Formula & Space group & Case & Functional & Remark & Result \\
\hline
SrGeS2 & R-3m & - & DFT-LDA & doubtful: it includes the strain energy of another functional's geometry & formation energy from the elements -1.23 eV atom⁻¹ \\
AsGa$_3$P$_2$ & P3m1 & - & PBEsol on HSE06 bands with spin–orbit coupling & - & hole mobility μ$_h$ at 300 K (averaged over directions) 438.1 cm² V⁻¹ s⁻¹; μ$_h$,ab (300 K) 598.9 cm² V⁻¹ s⁻¹; hole drift mobility μ$_p$ (∥ c, T = 300 K) 116.5 cm² V⁻¹ s⁻¹ \\
O$_8$P$_2$SrTa & C2/m & -1% biaxial strain parallel to (001) & PET-OMAD-S (machine-learned potential) & without LO-TO splitting & highest optical phonon frequency at Γ 1169 cm^-1 \\
CN$_5$Ta$_6$ & Amm2 & - & DFT (r2SCAN) & - & unit-cell parameter a 5.822 angstrom; lattice parameter b 9.092 angstrom; length of lattice vector c 5.204 angstrom; ρ 14.08 g cm⁻³; average nearest-neighbor distance 2.081 angstrom \\
MnCu4In & F-43m & - & hybrid DFT (HSE06) & - & magnetic moment per atom 0.75 μB per atom \\
YInOSe2 & P4/nmm & - & DFT (PBEsol) & without LO-TO splitting & highest optical phonon frequency at Γ 488 cm^-1 \\
BrCdI$_5$KSb & P1 & - & optB88-vdW & - & m$_e$* 0.75 mₑ \\
Cl$_5$Cs$_2$Sc & P4/mmm & - & PET-OMat-S (machine-learned potential) & - & frequency of the lowest Γ-point optical mode (negative values denote imaginary frequencies) 34.53 cm^-1 \\
RuCuAl2 & Fm-3m & - & DFT (PBEsol) & - & cell volume per atom 13.0 Å3/atom \\
GeTi$_2$ & P6$_3$/mmc & lattice fixed to that of Ti$_2$Sn & DFT (PBEsol) & - & magnetic moment per atom 0.00 μB per atom \\
RbMgTlF4 & I4mm & - & DFT (r2SCAN) & - & calculated bandgap 4.66 eV \\
Cs$_2$F$_6$LiMo & Fm$\bar{3}$m & - & DFT (PBEsol) & - & magnetic moment per atom 0.30 μB per atom \\